DFT results

With r²SCAN+rVV10, we obtain for Sr2GaSbSe5 [Cmc21] (at 300 K) a median free path (heat carriers) of 12 nm, a median speed (heat carriers) of 1.7 km/s and a median lifetime (heat carriers) of 6.2 ps.
Calculations on electrons in Tl$_2$HgSnSe$_4$ [I$\bar{4}$2m] with HSE06 with spin–orbit coupling yield a highest power factor over relaxation time (300 K) of 10 ×10¹⁰ W/(m K² s), a highest power factor over relaxation time (600 K) of 31 ×10¹⁰ W/(m K² s) and a highest power factor over relaxation time (900 K) of 50 ×10¹⁰ W/(m K² s).
With r²SCAN and r²SCAN+rVV10, we obtain for As$_2$O$_3$ [P2$_1$] a static permittivity of 7. As measured, As2O3 (senarmontite type, Fd-3m) has a static permittivity of 3.3.
Calculations on CaCu$_4$As$_2$ [R$\bar{3}$m] with r²SCAN with spin–orbit coupling (remark: The undoped crystal's own electrons and holes change the coefficient by 10 μV/K or more up to 10²¹ per cm³ at 300 K, up to 10²¹ at 600 K and up to 10²¹ at 900 K, and the second set's often at heavier doping and lower temperature too. Those values, of which some even have their sign reversed, hang on the overlap, and on giving electrons and holes the same relaxation time. r2SCAN can close a real gap. HSE06 gives these bands no gap) yield a undoped Seebeck coefficient with scattering by density of states (300 K) of -15 μV/K, a undoped Seebeck coefficient with scattering by density of states (600 K) of -29 μV/K and a undoped Seebeck coefficient with scattering by density of states (900 K) of -38 μV/K.
Calculations on MgCdTe2 [Pmc21] with r²SCAN+rVV10 and r²SCAN (remark: signs depend on the cell's orientation) yield a piezoelectric strain coefficient (d15) of 9.0 pC/N, a piezoelectric strain coefficient (d24) of 9.3 pC/N, a piezoelectric strain coefficient (d31) of 2.7 pC/N, a piezoelectric strain coefficient (d32) of 2.6 pC/N and a piezoelectric strain coefficient (d33) of -4.8 pC/N.
Calculations on MgB$_4$O$_7$ [Cmcm] (at T = 600 K) with r2SCAN meta-GGA yield a cubic forces at classical thermal displacements percent of harmonic of 14, a four phonon percent of heat carrying phonons scattering of 5 and a tunnelling percent of conductivity of 8.
With r2SCAN meta-GGA, we obtain for Ca2GeB2O7 [P-421m] (remark: without LO-TO splitting) a top optical phonon of 1201 cm-1.
With r2SCAN meta-GGA, we obtain for ThNi$_2$B$_2$C [I4/mmm] a phonon-limited resistivity at 300 K of 27 μΩ cm.
Calculations on Si$_2$BAs [I$\bar{4}$2d] (at T = 300 K) with r2SCAN meta-GGA yield a lattice thermal conductivity (a) of 90 W/(m K), a lattice thermal conductivity (b) of 90 W/(m K) and a lattice thermal conductivity (c) of 87 W/(m K).
Calculations on Ba3CuPtO6 [C2/c] (at 600 K) with r2SCAN meta-GGA yield a lattice thermal conductivity (a) of 2.8 W/(m K), a lattice thermal conductivity (b) of 1.8 W/(m K) and a lattice thermal conductivity (c) of 2.7 W/(m K).
Calculations on CuAu-ordered Ga2AsP [P-4m2] with r²SCAN with spin–orbit coupling yield a undoped Seebeck coefficient (a, 900 K) of -194 μV/K and a undoped Seebeck coefficient (c, 900 K) of -244 μV/K.
With r²SCAN and r²SCAN+rVV10, we obtain for Ag$_2$WSe$_4$ [I$\bar{4}$2m] (remark: signs depend on the cell's orientation) a Pockels coefficient (r41) of -3.16 pm/V and a Pockels coefficient (r63) of -2.88 pm/V.
With r²SCAN+rVV10, we obtain for WMo$_3$Te$_2$Se$_2$S$_4$ [P3m1] a vibrational free energy (50 K) of 42 meV/atom, a vibrational free energy (100 K) of 40 meV/atom, a vibrational free energy (200 K) of 26 meV/atom, a vibrational free energy (298 K) of 3 meV/atom, a vibrational free energy (600 K) of -109 meV/atom and a vibrational free energy (1000 K) of -317 meV/atom.
Calculations on PuBr3-type DyCl$_3$ (at T = 300 K) with r²SCAN+rVV10 yield a frequency below which heat is carried (50%) of 43 cm-1 and a frequency below which heat is carried (90%) of 123 cm-1.
Calculations on electrons in CuZn$_2$AlS$_4$ [I$\bar{4}$2m] with HSE06 with spin–orbit coupling yield a highest power factor over relaxation time (300 K) of 1.9 ×10¹⁰ W/(m K² s), a highest power factor over relaxation time (600 K) of 6.9 ×10¹⁰ W/(m K² s) and a highest power factor over relaxation time (900 K) of 19 ×10¹⁰ W/(m K² s).
Calculations on Ba3MnRu2O9 [P-3m1] with r²SCAN+U (remark: without LO-TO splitting) yield a top optical phonon of 701 cm-1.
With r²SCAN+U and HSE06, we obtain for Ni$_2$InSbO$_6$ [R3] an elastic constant (C11) of 310 GPa, an elastic constant (C12) of 146 GPa, an elastic constant (C13) of 127 GPa, an elastic constant (C33) of 267 GPa, an elastic constant (C44) of 87.6 GPa and an elastic constant (C14) of 0.4 GPa.
With HSE06 with spin–orbit coupling, we obtain for electrons in AgBiMo4O14 [I4] a highest power factor over relaxation time (300 K) of 6.5 ×10¹⁰ W/(m K² s), a highest power factor over relaxation time (600 K) of 10 ×10¹⁰ W/(m K² s) and a highest power factor over relaxation time (900 K) of 11 ×10¹⁰ W/(m K² s).
Calculations on YPd$_2$Al [P6$_3$/mmc] with r2SCAN meta-GGA yield a root mean square Fermi speed of 0.57 ×10⁶ m/s, a coupling weighted logarithmic mean phonon energy of 15 meV, a coupling weighted root mean square phonon energy of 18 meV, a lambda times mean square phonon energy of 130 meV², a phonon energy below which half of lambda lies of 16 meV and a highest phonon energy of 36 meV.
Calculations on holes in HoBi$_2$O$_4$Br [P4/mmm] with r²SCAN with spin–orbit coupling yield a Seebeck coefficient at 600 K (doping 1e+18 per cm³) of 689 μV/K, a Seebeck coefficient at 600 K (doping 1e+19 per cm³) of 491 μV/K, a Seebeck coefficient at 600 K (doping 1e+20 per cm³) of 298 μV/K and a Seebeck coefficient at 600 K (doping 1e+21 per cm³) of 134 μV/K.
With r2SCAN meta-GGA, we obtain for YNi$_4$In [F$\bar{4}$3m] a plasma energy of 3.2 eV, a root mean square Fermi speed of 0.29 ×10⁶ m/s, a states of both spins at Fermi level of 0.68 per eV per atom, an electron phonon coupling lambda of 0.21, a transport electron phonon coupling of 0.24 and a phonon energy below which half of the transport coupling lies of 16 meV.
With r2SCAN meta-GGA, we obtain for CaLaGa$_3$OS$_6$ [P2$_1$] a strongest Raman line of 321 cm-1, a strongest Raman line percent of area of 20, a strongest Raman line efficiency of 330 ×10⁻⁹ per cm per sr, a total Raman efficiency of 1700 ×10⁻⁹ per cm per sr and a mean electronic permittivity of 5.08.
With r²SCAN+rVV10, we obtain for Cs$_2$NiP$_2$S$_6$ [P2$_1$/c] (at T = 300 K) a frequency below which heat is carried (50%) of 33 cm-1 and a frequency below which heat is carried (90%) of 134 cm-1.
With r²SCAN with spin–orbit coupling, we obtain for ScSeS [P$\bar{1}$] a undoped carriers of each sign (900 K) of 7.6e+16 per cm³.